First-principles data

At the rev-vdW-DF2 level, C2 on CN/Ru(0001) at a precoverage of 3.9 CN/nm² (1.02 nm² cell) shows a net charge of the adsorbed species by Bader analysis of -0.87 e, a work function shift upon adsorption of 0.15 eV and a wavenumber of the stiffest harmonic adsorbate mode of 1242 cm^-1.